{"compound": "WSnS2Se2", "space_group": "R3m", "system": "at a pressure of 3 GPa", "method": "r2SCAN+D3(BJ)", "change in volume [%]": -6.250}
{"compound": "Ti2V2C3", "space_group": "R3m", "system": "at 12 GPa", "method": "r2SCAN", "change in volume [%]": -4.851}
{"compound": "Mg2ScPd9", "space_group": "R-3m", "system": "at 12 GPa", "method": "r2SCAN", "change in volume [%]": -6.860}
{"compound": "SnCl3Br", "space_group": "Pmn21", "system": "at a pressure of 0.5 GPa", "method": "HSE06+D3", "remark": "doubtful: two programs disagree under rev-vdW-DF2", "change in volume [%]": -8.928}
{"compound": "NbWCN", "space_group": "P3m1", "system": "at a pressure of 6 GPa", "method": "r2SCAN", "change in volume [%]": -1.782}
{"compound": "Hf5TaVC3", "space_group": "P3m1", "system": "at a pressure of 4.5 GPa", "method": "r2SCAN", "change in volume [%]": -3.038}
{"compound": "NiAg2Mn2O6", "space_group": "R3", "system": "at a pressure of 2 GPa", "method": "HSE06", "change in volume [%]": -1.547}
{"compound": "NbW3S7Se", "space_group": "P3m1", "system": "at a pressure of 2 GPa", "method": "rev-vdW-DF2", "change in volume [%]": -3.675}
{"compound": "PdNi5Te6Se2", "space_group": "R3m", "system": "at a pressure of 1.5 GPa", "method": "r2SCAN", "change in volume [%]": -1.656}
{"compound": "Y3CoZn2", "space_group": "P4/mmm", "system": "at 1 GPa", "method": "PBEsol", "change in volume [%]": -1.302}
{"compound": "Ga3AlTeSe3", "space_group": "P3m1", "system": "at a pressure of 1 GPa", "method": "HSE06+D3", "change in volume [%]": -4.120}
{"compound": "HfSnPtTe6", "space_group": "P3m1", "system": "at a pressure of 3 GPa", "method": "r2SCAN+D3(BJ)", "change in volume [%]": -6.953}
{"compound": "Sc3Zr3MnSb2", "space_group": "P-62m", "system": "at a pressure of 3 GPa", "method": "PBEsol", "change in volume [%]": -3.304}
{"compound": "cinnabar (mercury(II) sulfide)", "space_group": "P3221", "system": "at a pressure of 1.5 GPa", "method": "HSE06+D3", "change in volume [%]": -7.911}
{"compound": "Zn2HgS2Te", "space_group": "I-4m2", "system": "at a pressure of 1.5 GPa", "method": "HSE06", "change in volume [%]": -2.386}
{"compound": "Pb2TiO4", "space_group": "I4/mmm", "system": "at a pressure of 12 GPa", "method": "HSE06", "change in volume [%]": -6.962}